First-principles data

When MnCoAlSi (space group Pmmm) is calculated with r2SCAN, the field gradient Vzz (Si) is -2.69 ×10²¹ V/m² and the field gradient's asymmetry (Si) is 0.03.
We ran r2SCAN on LaMnNi3Al (space group P-6m2) and found that its field gradient Vzz (La) is 5.24 ×10²¹ V/m², its field gradient's asymmetry (La) is 0.00, its quadrupole coupling size (La) is 26.1 MHz, its highest NQR line (La) is 5.60 MHz, its field gradient Vzz (Mn) is -5.08 ×10²¹ V/m² and its field gradient's asymmetry (Mn) is 0.00.
We ran r2SCAN on Na₅Tm₄Si₄O₁₆F (space group I4̄, #82) and found that its field gradient Vzz (Si) is 1.38 ×10²¹ V/m², its field gradient's asymmetry (Si) is 0.31, its field gradient Vzz (F) is -4.63 ×10²¹ V/m² and its field gradient's asymmetry (F) is 0.00.
We ran r²SCAN+rVV10 on V₂CS₂ (space group R3̄m, #166) and found that its field gradient Vzz (V) is -1.55 ×10²¹ V/m², its field gradient's asymmetry (V) is 0.00, its quadrupole coupling size (V) is 1.95 MHz, its highest NQR line (V) is 0.419 MHz, its field gradient Vzz (C) is 0.29 ×10²¹ V/m² and its field gradient's asymmetry (C) is 0.00.
When Li₃YBi₂ (space group P3̄m1, #164) is calculated with r2SCAN, the field gradient Vzz (Y) is -1.31 ×10²¹ V/m², the field gradient's asymmetry (Y) is 0.00, the field gradient Vzz (Bi) is 1.45 ×10²¹ V/m², the field gradient's asymmetry (Bi) is 0.00, the quadrupole coupling size (Bi) is 14.8 MHz and the highest NQR line (Bi) is 2.47 MHz.
When C₆H₆BrFeNO₃S₂ (space group P2₁/c, #14) is calculated with r²SCAN+rVV10, the field gradient Vzz (N) is -7.60 ×10²¹ V/m², the field gradient's asymmetry (N) is 0.03, the quadrupole coupling size (N) is 3.75 MHz, the highest NQR line (N) is 2.85 MHz, the field gradient Vzz (Fe) is 2.79 ×10²¹ V/m² and the field gradient's asymmetry (Fe) is 0.29.
When CaMg₄Pd (space group Pmma, #51) is calculated with r2SCAN, the field gradient Vzz (Ca) is 1.59 ×10²¹ V/m², the field gradient's asymmetry (Ca) is 0.61, the quadrupole coupling size (Ca) is 1.57 MHz, the highest NQR line (Ca) is 0.322 MHz, the field gradient Vzz (Pd) is -2.72 ×10²¹ V/m² and the field gradient's asymmetry (Pd) is 0.33.
We ran r2SCAN on Ba2IrPt3Sb4 (space group P-4m2) and found that its field gradient Vzz (Ba) is -0.78 ×10²¹ V/m², its field gradient's asymmetry (Ba) is 0.81, its quadrupole coupling size (Ba) is 4.45 MHz and its highest NQR line (Ba) is 2.46 MHz.
We ran r2SCAN on Ru₂PdAl₃ (space group Cmmm, #65) and found that its field gradient Vzz (Ru) is -2.65 ×10²¹ V/m², its field gradient's asymmetry (Ru) is 0.07, its quadrupole coupling size (Ru) is 29.5 MHz, its highest NQR line (Ru) is 8.84 MHz, its field gradient Vzz (Pd) is 7.73 ×10²¹ V/m² and its field gradient's asymmetry (Pd) is 0.21.
When FeU₂S₅ (space group C2/c, #15) is calculated with r2SCAN, the field gradient Vzz (Fe) is -11.8 ×10²¹ V/m² and the field gradient's asymmetry (Fe) is 0.15.
When ZrTa₃Nb₄ (space group P4/mmm, #123) is calculated with r2SCAN, the field gradient Vzz (Nb) is -3.08 ×10²¹ V/m², the field gradient's asymmetry (Nb) is 0.77, the quadrupole coupling size (Nb) is 23.8 MHz and the highest NQR line (Nb) is 3.78 MHz.
We ran r2SCAN on NiV₂S₄ (space group Fd3̄m, #227) and found that its field gradient Vzz (Ni) is 0.00 ×10²¹ V/m², its field gradient Vzz (V) is 1.30 ×10²¹ V/m², its field gradient's asymmetry (V) is 0.00, its quadrupole coupling size (V) is 1.63 MHz, its highest NQR line (V) is 0.349 MHz and its field gradient Vzz (S) is 1.78 ×10²¹ V/m².
When RaFeTeO₆ (space group P312, #149) is calculated with r²SCAN+U, the field gradient Vzz (O) is 10.2 ×10²¹ V/m², the field gradient's asymmetry (O) is 0.36, the quadrupole coupling size (O) is 6.32 MHz and the highest NQR line (O) is 1.85 MHz.
We ran r²SCAN+U on TlSrUCl₆ (space group P3̄1c, #163) and found that its field gradient Vzz (Cl) is -3.34 ×10²¹ V/m², its field gradient's asymmetry (Cl) is 0.58, its quadrupole coupling size (Cl) is 6.60 MHz and its highest NQR line (Cl) is 3.48 MHz.
We ran r²SCAN+rVV10 on C30H24CoN4O14 (space group P-1) and found that its field gradient Vzz (Co) is -12.7 ×10²¹ V/m², its field gradient's asymmetry (Co) is 0.54, its quadrupole coupling size (Co) is 129 MHz and its highest NQR line (Co) is 26.8 MHz.
When Ni₃GaGe₃ (space group R3̄, #148) is calculated with r2SCAN, the field gradient Vzz (Ni) is -2.19 ×10²¹ V/m², the field gradient's asymmetry (Ni) is 0.64, the quadrupole coupling size (Ni) is 8.56 MHz, the highest NQR line (Ni) is 4.56 MHz, the field gradient Vzz (Ga) is 13.0 ×10²¹ V/m² and the field gradient's asymmetry (Ga) is 0.00.
We ran r2SCAN on AgPbAsS3 (space group P21/c) and found that its field gradient Vzz (Ag) is -11.0 ×10²¹ V/m², its field gradient's asymmetry (Ag) is 0.59, its field gradient Vzz (Pb) is -9.08 ×10²¹ V/m², its field gradient's asymmetry (Pb) is 0.88, its field gradient Vzz (As) is -18.4 ×10²¹ V/m² and its field gradient's asymmetry (As) is 0.16.
We ran r²SCAN+rVV10 on CaPb₂Sn₃Te₆ (space group C2/m, #12) and found that its field gradient Vzz (Ca) is -0.23 ×10²¹ V/m², its field gradient's asymmetry (Ca) is 0.17, its quadrupole coupling size (Ca) is 0.228 MHz, its highest NQR line (Ca) is 0.049 MHz, its field gradient Vzz (Pb) is 1.90 ×10²¹ V/m² and its field gradient's asymmetry (Pb) is 0.90.
When C6H2Br2N2O (space group P212121) is calculated with r²SCAN+rVV10, the field gradient Vzz (O) is 19.1 ×10²¹ V/m², the field gradient's asymmetry (O) is 0.25, the quadrupole coupling size (O) is 11.8 MHz and the highest NQR line (O) is 3.51 MHz.
When Mg4In4Sn5 (space group I4/m) is calculated with r2SCAN, the field gradient Vzz (Mg) is 0.22 ×10²¹ V/m², the field gradient's asymmetry (Mg) is 0.56, the quadrupole coupling size (Mg) is 1.07 MHz, the highest NQR line (Mg) is 0.305 MHz, the field gradient Vzz (In) is 1.77 ×10²¹ V/m² and the field gradient's asymmetry (In) is 0.08.
When Zr6ZnO (space group P-1) is calculated with r2SCAN, the field gradient Vzz (Zn) is 1.21 ×10²¹ V/m², the field gradient's asymmetry (Zn) is 0.50, the quadrupole coupling size (Zn) is 3.56 MHz, the highest NQR line (Zn) is 1.02 MHz, the field gradient Vzz (O) is 1.57 ×10²¹ V/m² and the field gradient's asymmetry (O) is 0.87.
We ran r2SCAN on 1T-LiVS₂ and found that its field gradient Vzz (Li) is -0.03 ×10²¹ V/m², its field gradient Vzz (V) is -5.55 ×10²¹ V/m², its field gradient's asymmetry (V) is 0.70, its quadrupole coupling size (V) is 6.98 MHz, its highest NQR line (V) is 1.42 MHz and its field gradient Vzz (S) is -1.67 ×10²¹ V/m².
When spinel ZnFe₂O₄ (space group Fd3̄m, #227) is calculated with r²SCAN+U, the field gradient Vzz (O) is 2.87 ×10²¹ V/m², the field gradient's asymmetry (O) is 0.01, the quadrupole coupling size (O) is 1.77 MHz and the highest NQR line (O) is 0.532 MHz.
We ran r2SCAN on SrCaCu₁₀ (space group Pmmm, #47) and found that its field gradient Vzz (Sr) is 6.08 ×10²¹ V/m², its field gradient's asymmetry (Sr) is 0.02, its quadrupole coupling size (Sr) is 44.8 MHz, its highest NQR line (Sr) is 7.47 MHz, its field gradient Vzz (Ca) is 2.70 ×10²¹ V/m² and its field gradient's asymmetry (Ca) is 0.03.